| formula | symmetry | case | functional | remark | result |
|---|---|---|---|---|---|
| diamond cubic Si | Fd-3m | Se on Si's site next to Se on Si's site, in its lowest form at each charge | r2SCAN meta-GGA | - | relaxation volume in charge state +2 with the Fermi level at the valence band maximum 12.2 Å^3; Ω_rel for q = +2 with EF at the conduction-band minimum 6.5 Å^3; ∂E^f/∂ε_biax, (001) plane, tensile ε > 0, q = +2, EF = VBM -93 meV/%; minimum ∂E_form/∂ε over orientations, uniaxial tension along [110] with lateral relaxation, charge state +2, Fermi level at Ev -103 meV/%; max. dE_f/dε over orientations (uniaxial stress ∥ [110], tensile ε > 0, q = +2, EF = E_VBM) 15 meV/% |
| monoclinic zirconium(IV) oxide | - | nitrogen-tantalum pair (N_O–Ta_Zr), most stable configuration of each charge state | DD-r2SCAN | not checked against measurements | defect relaxation volume for q = 0 -2.6 Å^3; slope of the defect formation energy versus biaxial strain in the (001) plane (tensile positive) for charge state 0 73 meV/%; slope of defect formation energy vs. axial tensile strain, uniaxial stress in the [100] direction, q = 0 13 meV/% |
| ZB gallium monoarsenide | - | tungsten incorporated on the gallium sublattice, most stable configuration of each charge state | HSE06 hybrid DFT | the spin is unsure | defect relaxation volume for q = 0 3.0 Å^3; lowest (most negative or least positive) strain derivative of the formation energy among defect orientations, (001) biaxial tension, q = 0 -22 meV/%; max. slope of formation energy vs. (001) biaxial tensile strain across orientational variants of the defect, charge 0 -1 meV/%; dE_f/dε for uniaxial stress ∥ [110] (ε > 0 in tension, q = 0, min. over orientations) -11 meV/%; highest slope of formation energy vs. tensile strain among defect orientations, uniaxial stress along [110], charge 0 -1 meV/% |
| wurtzite aluminium nitride | P63mc | hafnium-lithium pair (Hf_Al–Li_Al), most stable configuration of each charge state | HSE06 hybrid DFT | not checked against measurements | relaxation volume in charge state +1 with the Fermi level at the valence band maximum 11.1 Å^3; Ω_rel for q = +1 with EF at the conduction-band minimum 18.1 Å^3; ∂E^f/∂ε_biax, (001) plane, tensile ε > 0, q = +1, EF = VBM -222 meV/%; minimum ∂E_form/∂ε over orientations, uniaxial tension along [100] with lateral relaxation, charge state +1, Fermi level at Ev -80 meV/%; max. dE_f/dε over orientations (uniaxial stress ∥ [100], tensile ε > 0, q = +1, EF = E_VBM) -76 meV/% |
| Nb4N3 | I4/mmm | B migration by the interstitial mechanism, on the way B takes a site of N and pushes that atom out, at the highest saddle for diffusion within the (001) plane, B next to 6 Nb, host N displaced off the lattice sites | r2SCAN meta-GGA | rough, from a coarse k-mesh | Ω_rel 9.6 Å^3 |
| cubic indium monophosphide | F-43m | carbon at an interstitial site, lowest-energy state along the hop path | HSE06 hybrid DFT | a rival form or path lies close; the same calculation in r2SCAN missed its lab check | relaxation volume in charge state +2 with the Fermi level at the valence band maximum 23.9 Å^3; Ω_rel for q = +2 with EF at the conduction-band minimum 52.2 Å^3 |
| cubic yttrium sesquioxide | Ia-3 | zirconium-oxygen pair (Zr_Y–O_i), most stable configuration of each charge state | HSE06 hybrid DFT | not checked against measurements | relaxation volume in charge state -2 with the Fermi level at the valence band maximum 4.7 Å^3; Ω_rel for q = -2 with EF at the conduction-band minimum -4.5 Å^3 |
| wurtzite GaN | P63mc | Li on Ga's site next to interstitial Li, in its lowest form at each charge | HSEsol | not checked against measurements | relaxation volume in charge state -1 with the Fermi level at the valence band maximum 3.7 Å^3; Ω_rel for q = -1 with EF at the conduction-band minimum -2.2 Å^3; ∂E^f/∂ε_biax, (001) plane, tensile ε > 0, q = -1, EF = VBM -78 meV/%; minimum ∂E_form/∂ε over orientations, uniaxial tension along [100] with lateral relaxation, charge state -1, Fermi level at Ev -35 meV/%; max. dE_f/dε over orientations (uniaxial stress ∥ [100], tensile ε > 0, q = -1, EF = E_VBM) -8 meV/% |
| monoclinic HfO2 | P21/c | In on Hf's site next to In on Hf's site, in its lowest form at each charge | DD-r2SCAN | not checked against measurements | defect relaxation volume for q = 0 6.1 Å^3; slope of the defect formation energy versus biaxial strain in the (001) plane (tensile positive) for charge state 0 -104 meV/%; slope of defect formation energy vs. axial tensile strain, uniaxial stress in the [100] direction, q = 0 -60 meV/% |
| 4H-carborundum | P63mc | silicon-fluorine pair (Si_C–F_i), most stable configuration of each charge state | DD-r2SCAN | not checked against measurements | relaxation volume in charge state +1 with the Fermi level at the valence band maximum 22.4 Å^3; Ω_rel for q = +1 with EF at the conduction-band minimum 22.8 Å^3; ∂E^f/∂ε_biax, (001) plane, tensile ε > 0, q = +1, EF = VBM -528 meV/%; minimum ∂E_form/∂ε over orientations, uniaxial tension along [100] with lateral relaxation, charge state +1, Fermi level at Ev -225 meV/%; max. dE_f/dε over orientations (uniaxial stress ∥ [100], tensile ε > 0, q = +1, EF = E_VBM) -203 meV/% |
| cubic zirconium(III) nitride | - | cobalt incorporated on the zirconium sublattice | DFT (PBEsol) | not checked against measurements | Ω_rel -3.7 Å^3; local moment of the impurity atom 2.0 μB; change in total magnetic moment due to the defect 2.3 μB; strain derivative of the formation energy under tensile biaxial strain in the (001) plane 101 meV/%; slope of defect formation energy vs. axial tensile strain, uniaxial stress in the [100] direction 43 meV/% |
| diamond-cubic Ge | Fd-3m | Al on Ge's site next to S on Ge's site, in its lowest form at each charge | r2SCAN meta-GGA | - | relaxation volume in charge state +1 with the Fermi level at the valence band maximum 2.6 Å^3; Ω_rel for q = +1 with EF at the conduction-band minimum 10.0 Å^3; ∂E^f/∂ε_biax, (001) plane, tensile ε > 0, q = +1, EF = VBM -15 meV/%; minimum ∂E_form/∂ε over orientations, uniaxial tension along [110] with lateral relaxation, charge state +1, Fermi level at Ev -14 meV/%; max. dE_f/dε over orientations (uniaxial stress ∥ [110], tensile ε > 0, q = +1, EF = E_VBM) -1 meV/% |
| cubic calcium difluoride | - | magnesium-vacancy pair (Mg_Ca–Va_Ca), lowest-energy state along the hop path | HSE06 hybrid DFT | not checked against measurements | relaxation volume in charge state -2 with the Fermi level at the valence band maximum 11.4 Å^3; Ω_rel for q = -2 with EF at the conduction-band minimum -13.0 Å^3 |
| zinc-blende CdTe | F-43m | vacancy of Te, in its lowest form at each charge | HSE06 hybrid DFT | not checked against measurements | defect relaxation volume for q = 0 -20.9 Å^3; lowest (most negative or least positive) strain derivative of the formation energy among defect orientations, (001) biaxial tension, q = 0 21 meV/%; max. slope of formation energy vs. (001) biaxial tensile strain across orientational variants of the defect, charge 0 67 meV/%; dE_f/dε for uniaxial stress ∥ [110] (ε > 0 in tension, q = 0, min. over orientations) 1 meV/%; highest slope of formation energy vs. tensile strain among defect orientations, uniaxial stress along [110], charge 0 65 meV/% |
| iridium monosilicide (IrSi) | Pnma | interstitial helium (He_i) diffusion, He kick-out mechanism on the Si sublattice, rate-limiting saddle for [010] diffusion, 4 Si and 6 Ir around He, host Si relaxed off-site | r2SCAN meta-GGA | rough, from a coarse k-mesh | Ω_rel 8.4 Å^3 |
| bromellite (beryllium monoxide) | - | boron-hydrogen pair (B_Be–H_i), most stable configuration of each charge state | r2SCAN meta-GGA | not checked against measurements | relaxation volume in charge state -2 with the Fermi level at the valence band maximum 16.0 Å^3; Ω_rel for q = -2 with EF at the conduction-band minimum 0.1 Å^3; ∂E^f/∂ε_biax, (001) plane, tensile ε > 0, q = -2, EF = VBM -540 meV/%; minimum ∂E_form/∂ε over orientations, uniaxial tension along [100] with lateral relaxation, charge state -2, Fermi level at Ev -257 meV/%; max. dE_f/dε over orientations (uniaxial stress ∥ [100], tensile ε > 0, q = -2, EF = E_VBM) -146 meV/% |
| hafnium zirconate (HfZrO4) | Pc | aluminum-yttrium pair (Al_Zr–Y_Zr), chemically ordered alloy, most stable configuration at every charge state | HSE06 hybrid DFT | the pair may not be bound; not checked against measurements | relaxation volume in charge state -2 with the Fermi level at the valence band maximum 4.5 Å^3; Ω_rel for q = -2 with EF at the conduction-band minimum 1.0 Å^3; ∂E^f/∂ε_biax, (001) plane, tensile ε > 0, q = -2, EF = VBM -76 meV/%; strain derivative of the defect formation energy under uniaxial tension along [100], charge state -2, Fermi level at the VBM -10 meV/% |
| bixbyite diindium trioxide | - | tungsten-oxygen pair (W_In–O_i), most stable configuration of each charge state | DD-r2SCAN | not checked against measurements | relaxation volume in charge state +3 with the Fermi level at the valence band maximum 6.9 Å^3; Ω_rel for q = +3 with EF at the conduction-band minimum 24.0 Å^3; lower bound over defect orientations of the formation energy change per unit tensile biaxial strain in the (001) plane, charge +3, Fermi level at VBM -106 meV/%; (dE_f/dε_∥)_max over orientations, (001) biaxial strain, tension positive, q = +3, EF = E_VBM -45 meV/%; minimum ∂E_form/∂ε over orientations, uniaxial tension along [110] with lateral relaxation, charge state +3, Fermi level at Ev -63 meV/%; max. dE_f/dε over orientations (uniaxial stress ∥ [110], tensile ε > 0, q = +3, EF = E_VBM) 0 meV/% |
| corundum (aluminum(III) oxide) | - | lanthanum-hydrogen pair (La_Al–H_i), most stable configuration of each charge state | DD-r2SCAN | not checked against measurements | relaxation volume in charge state +1 with the Fermi level at the valence band maximum 20.8 Å^3; Ω_rel for q = +1 with EF at the conduction-band minimum 28.9 Å^3; ∂E^f/∂ε_biax, (001) plane, tensile ε > 0, q = +1, EF = VBM -610 meV/%; minimum ∂E_form/∂ε over orientations, uniaxial tension along [100] with lateral relaxation, charge state +1, Fermi level at Ev -228 meV/%; max. dE_f/dε over orientations (uniaxial stress ∥ [100], tensile ε > 0, q = +1, EF = E_VBM) -192 meV/% |
| β-gallium sesquioxide | C2/m | beryllium-zirconium pair (Be_Ga–Zr_Ga), most stable configuration of each charge state | DD-r2SCAN | not checked against measurements | defect relaxation volume for q = 0 -0.3 Å^3; slope of the defect formation energy versus biaxial strain in the (001) plane (tensile positive) for charge state 0 -17 meV/%; slope of defect formation energy vs. axial tensile strain, uniaxial stress in the [100] direction, q = 0 -8 meV/% |
| hexagonal lanthanum sesquioxide | - | nitrogen-silicon pair (N_O–Si_La), most stable configuration of each charge state | DD-r2SCAN | not checked against measurements | relaxation volume in charge state +2 with the Fermi level at the valence band maximum -3.8 Å^3; Ω_rel for q = +2 with EF at the conduction-band minimum -2.8 Å^3; ∂E^f/∂ε_biax, (001) plane, tensile ε > 0, q = +2, EF = VBM 199 meV/%; minimum ∂E_form/∂ε over orientations, uniaxial tension along [100] with lateral relaxation, charge state +2, Fermi level at Ev -59 meV/%; max. dE_f/dε over orientations (uniaxial stress ∥ [100], tensile ε > 0, q = +2, EF = E_VBM) 105 meV/% |
| rutile germanium(IV) oxide | P42/mnm | bromine at an interstitial site, lowest-energy state along the hop path | DFT (PBEsol) | not checked against measurements | relaxation volume in charge state +1 with the Fermi level at the valence band maximum 25.6 Å^3; Ω_rel for q = +1 with EF at the conduction-band minimum 33.8 Å^3 |
| MgO | Fm-3m | Al on Mg's site next to Ga on Mg's site, in its lowest form at each charge | DD-r2SCAN | not checked against measurements | defect relaxation volume for q = 0 9.9 Å^3; lowest (most negative or least positive) strain derivative of the formation energy among defect orientations, (001) biaxial tension, q = 0 -160 meV/%; max. slope of formation energy vs. (001) biaxial tensile strain across orientational variants of the defect, charge 0 -155 meV/%; dE_f/dε for uniaxial stress ∥ [110] (ε > 0 in tension, q = 0, min. over orientations) -108 meV/%; highest slope of formation energy vs. tensile strain among defect orientations, uniaxial stress along [110], charge 0 -42 meV/% |
| α-quartz SiO2 | P3221 | Hf on Si's site next to interstitial Cu, in its lowest form at each charge | DD-r2SCAN | not checked against measurements | relaxation volume in charge state +1 with the Fermi level at the valence band maximum 28.9 Å^3; Ω_rel for q = +1 with EF at the conduction-band minimum 49.5 Å^3; ∂E^f/∂ε_biax, (001) plane, tensile ε > 0, q = +1, EF = VBM -134 meV/%; minimum ∂E_form/∂ε over orientations, uniaxial tension along [100] with lateral relaxation, charge state +1, Fermi level at Ev -91 meV/%; max. dE_f/dε over orientations (uniaxial stress ∥ [100], tensile ε > 0, q = +1, EF = E_VBM) 10 meV/% |
| MoN | Pnma | interstitial B, most stable site, B takes a site of N and pushes that atom out, B next to 1 N, host N displaced off the lattice sites | r2SCAN meta-GGA | rough, from a coarse k-mesh | Ω_rel 12.3 Å^3 |
| CuAu-I ordered InGaAs2 | P-4m2 | silicon-vacancy pair (Si_In–Va_In), chemically ordered alloy, most stable configuration at every charge state | DD-r2SCAN | not checked against measurements | relaxation volume in charge state -1 with the Fermi level at the valence band maximum -41.2 Å^3; Ω_rel for q = -1 with EF at the conduction-band minimum -57.1 Å^3; ∂E^f/∂ε_biax, (001) plane, tensile ε > 0, q = -1, EF = VBM 242 meV/%; min. dE_f/dε over orientations (uniaxial stress ∥ [100], tetragonal cell, tensile ε > 0, q = -1, EF = E_VBM) 70 meV/%; max. dE_f/dε over orientations (uniaxial stress ∥ [100], tetragonal cell, tensile ε > 0, q = -1, EF = E_VBM) 167 meV/% |
| wurtzite ZnO | P63mc | Pd on Zn's site, in its lowest form at each charge | DD-r2SCAN | not checked against measurements | defect relaxation volume for q = 0 5.3 Å^3; slope of the defect formation energy versus biaxial strain in the (001) plane (tensile positive) for charge state 0 -95 meV/%; dE_f/dε for uniaxial stress ∥ [100] (ε > 0 in tension, q = 0, min. over orientations) -58 meV/%; highest slope of formation energy vs. tensile strain among defect orientations, uniaxial stress along [100], charge 0 -10 meV/% |